DFT results

Formula; Space group; Theory; ΔEf [eV per atom]
Y2CrO6; C2/c; r²SCAN; -3.0